Calculated properties

CaMo<sub>6</sub>S<sub>8</sub> (space group R-3) | r²SCAN+SOC | DOS near E<sub>F</sub> (about ±0.4 eV) 0.512 states/eV per atom
Pt6AgIn (space group P4/mmm) | HISS | DOS near E<sub>F</sub> (about ±0.4 eV) 0.621 states/eV per atom
Cu6InO8Cl (space group Fm-3m), neutral B interstitial, 32-atom cell | LDA+U | DOS near E<sub>F</sub> (about ±0.4 eV) 0.407 states/eV per atom
NaCl-type indium(II) telluride, Pb atom occupying an In lattice site (Pb<sub>In</sub>), 1 in 16 | DFT-LDA | DOS near E<sub>F</sub> (about ±0.4 eV) 0.414 states/eV per atom
HfTi<sub>5</sub>C<sub>3</sub> (space group C2/m), Mo atom occupying a Hf lattice site (Mo<sub>Hf</sub>), 1 in 4 | r²SCAN+SOC | DOS near E<sub>F</sub> (about ±0.4 eV) 0.585 states/eV per atom
Pt<sub>7</sub>NiSi<sub>8</sub> (space group Pm), Ga atom occupying a Pt lattice site (Ga<sub>Pt</sub>) (site 7 of 7), 1 in 14 | hybrid DFT (HSE06) | DOS near E<sub>F</sub> (about ±0.4 eV) 0.232 states/eV per atom
Al<sub>2</sub>B<sub>3</sub>As<sub>3</sub>Sb<sub>2</sub> (space group C2), Sn atom occupying an Al lattice site (Sn<sub>Al</sub>) (site 2 of 2), 1 in 10 | DFT-LDA | DOS near E<sub>F</sub> (about ±0.4 eV) 0.202 states/eV per atom
Y<sub>18</sub>AgPd<sub>11</sub>Cu<sub>6</sub> (space group P31m) | SOGGA | DOS near E<sub>F</sub> (about ±0.4 eV) 0.694 states/eV per atom
HfPdAgIn (space group F-43m), Cd atom occupying an In lattice site (Cd<sub>In</sub>), 1 in 8 | DFT (r2SCAN) | DOS near E<sub>F</sub> (about ±0.4 eV) 0.405 states/eV per atom
Ti<sub>2</sub>GaC MAX phase | SOGGA | DOS near E<sub>F</sub> (about ±0.4 eV) 0.376 states/eV per atom
MnFe<sub>3</sub>Pt<sub>4</sub>Ni<sub>5</sub> (space group Cm) | DFT (r2SCAN) | DOS near E<sub>F</sub> (about ±0.4 eV) 0.576 states/eV per atom | near-E<sub>F</sub> spin polarization -48.20 % | highest spin moment of any atom 3.809 Bohr magnetons | formation energy referenced to the I4/m phases of Fe<sub>4</sub>Pt<sub>4</sub>Ni<sub>5</sub> and Mn<sub>4</sub>Pt<sub>4</sub>Ni<sub>5</sub> -1.747 meV/atom
Sc<sub>4</sub>InBiO (space group P2<sub>1</sub>/m), Mo atom occupying a Sc lattice site (Mo<sub>Sc</sub>) (site 1 of 3), 1 in 16 | DFT (PBEsol) | DOS near E<sub>F</sub> (about ±0.4 eV) 0.798 states/eV per atom | near-E<sub>F</sub> spin polarization -0.93 % | cell spin magnetic moment 0.506 Bohr magnetons | highest spin moment of any atom 0.593 Bohr magnetons
MnRh2Ga (space group P4/mmm), In substituting for Ga, 1 in 8 | DFT (r2SCAN) | DOS near E<sub>F</sub> (about ±0.4 eV) 0.476 states/eV per atom | near-E<sub>F</sub> spin polarization 42.58 % | cell spin magnetic moment 35.96 Bohr magnetons | highest spin moment of any atom 3.983 Bohr magnetons
Ti<sub>2</sub>GaN (space group P6<sub>3</sub>/mmc), Pb atom occupying a Ti lattice site (Pb<sub>Ti</sub>), 25% Pb | r²SCAN+rVV10+SOC | DOS near E<sub>F</sub> (about ±0.4 eV) 0.444 states/eV per atom
HfNb<sub>11</sub>Mn<sub>8</sub>Ru<sub>4</sub> (space group I4/mmm) | DFT (PBEsol) | DOS near E<sub>F</sub> (about ±0.4 eV) 0.764 states/eV per atom
V<sub>15</sub>SiAl<sub>8</sub>C<sub>8</sub> (space group P3m1) | LAK | DOS near E<sub>F</sub> (about ±0.4 eV) 0.513 states/eV per atom
RhPd<sub>7</sub> (space group Fm-3m), Cu atom occupying a Rh lattice site (Cu<sub>Rh</sub>), 1 in 4 | DFT (r2SCAN) | DOS near E<sub>F</sub> (about ±0.4 eV) 1.592 states/eV per atom
Au<sub>3</sub>F<sub>8</sub> (space group P2<sub>1</sub>/c), O atom occupying a F lattice site (O<sub>F</sub>) (site 1 of 4), 6.25% O | optB88-vdW | DOS near E<sub>F</sub> (about ±0.4 eV) 0.284 states/eV per atom
MoPt<sub>3</sub> (space group P6<sub>3</sub>/mmc) | DFT (r2SCAN) | DOS near E<sub>F</sub> (about ±0.4 eV) 0.733 states/eV per atom | Hill shear modulus 106.0 GPa | VRH Young's modulus 283.0 GPa | elastic stiffness coefficient c<sub>11</sub> 452.6 GPa | elastic stiffness coefficient c<sub>12</sub> 224.3 GPa | elastic stiffness coefficient c<sub>13</sub> 186.5 GPa
Ca<sub>2</sub>Cu<sub>3</sub>Ge (space group P6<sub>3</sub>/mmc), Sn atom occupying a Ge lattice site (Sn<sub>Ge</sub>), 1 in 6 | hybrid DFT (HSE06) | DOS near E<sub>F</sub> (about ±0.4 eV) 0.341 states/eV per atom
CoPt<sub>2</sub>Ni<sub>9</sub> (space group P4/mmm), Ag atom occupying a Pt lattice site (Ag<sub>Pt</sub>), 1 in 8 | DFT (PBEsol) | DOS near E<sub>F</sub> (about ±0.4 eV) 1.415 states/eV per atom | near-E<sub>F</sub> spin polarization -58.48 % | cell spin magnetic moment 32.92 Bohr magnetons | highest spin moment of any atom 1.859 Bohr magnetons
Y<sub>8</sub>CSe<sub>3</sub>S<sub>4</sub> (space group R-3m), La atom occupying an Y lattice site (La<sub>Y</sub>) (next to 3 S and 3 Se), 1 in 16 | DFT (PBEsol) | DOS near E<sub>F</sub> (about ±0.4 eV) 0.346 states/eV per atom
TaWS<sub>3</sub>Se (space group P1), Nb atom occupying a Ta lattice site (Nb<sub>Ta</sub>) (next to 6 S), 1 in 4 | HSE06+D3(BJ) (remark: doubtful: the cells may differ in a second way, such as a distortion that only some of them made, so their differences needn't come from the stated change) | DOS near E<sub>F</sub> (about ±0.4 eV) 0.237 states/eV per atom
CaNi5In (space group C2/m), Au substituting for Ni (6-fold site), 1 in 30 | DFT (r2SCAN) | DOS near E<sub>F</sub> (about ±0.4 eV) 0.834 states/eV per atom | near-E<sub>F</sub> spin polarization -36.61 % | cell spin magnetic moment 7.977 Bohr magnetons | highest spin moment of any atom 0.479 Bohr magnetons